Computed values

DD-PBE0 on HSE06 geometries predicts that C on O's site next to a vacancy of O in monoclinic HfO2 (space group P21/c) (charge -1, spin 1/2, on the O site with 4 Hf at a mean 2.20 Å and the O site with 3 Hf at a mean 2.08 Å, about C1 symmetry, nucleus: Hf with 5 O at 2.06 to 2.30 Å and 1 C at 2.09 Å, 3.43 Å from the atom with the most spin) (remark: hardly checked against measurements for such a metal; the orbital term is left out, and may be large; the isotropic part lacks core polarization) has a Hf-177 isotropic HFCC of 16.4 MHz and an axial part (A∥ − A_iso)/2 of the ¹⁷⁷Hf hyperfine tensor of 5.71 MHz.